DFT results

Crystal; Space group; Case; Method; Remark; Result
MnFe₂Co₈Ni; Cmm2, orthorhombic; -; MACE-MPA-0 (machine-learned potential); -; lowest optical phonon at the zone centre (negative if imaginary) 135.9 cm⁻¹
Pt₂MgGa₂; Cm, monoclinic; -; HSE12s+SOC; doubtful: it includes the strain energy of another functional's geometry; energy of mixing from Pt2Mg3 and Pt2Ga3 in the P-3m1 structure -52.10 meV/atom
Ca₅Ag; P4/mmm, tetragonal; -; PET-OMAD-S (machine-learned potential); without LO-TO splitting; highest zone-center phonon 169 cm⁻¹
Sr₃Cd₂P₄; C2/m, monoclinic; -; LDA; doubtful: it includes the strain energy of another functional's geometry; formation energy -0.89 eV per atom
GaGe₂Sb; I-42d, tetragonal; (110) slab, 10.4 Å film; PBEsol+D3(BJ); -; work function 4.44 eV
Mg₂PbS₃; P-3m1, trigonal; -; PBEsol; -; "lowest optical phonon at the zone centre (negative if imaginary) 73.20 cm⁻¹; mean electronic relative permittivity 7.907; long-wavelength refractive index (mean over directions) 2.812"
Co2AgAl2; I4/mmm; -; r2SCAN; -; "density of states within about 0.4 eV of the Fermi level 0.577 states/eV per atom; spin polarisation near the Fermi level -49.94 %; largest spin moment on one atom 1.453 μB"
Cd₂ZnSSe₂; Pm, monoclinic; -; HSE06; -; "calculated widest gap near the Fermi level 1.666 eV; calculated gap between filled and empty levels 1.666 eV"